Computed values

r²SCAN gives Cu2YbP2 (space group I4/mmm, tetragonal) a calculated density of 7.92 g/cm^3, a decomposition energy (negative if stable) of 34 meV/atom, a cohesive energy of the solid of 4.01 eV/atom and a Fermi-level density of states of 0.55 per eV per atom.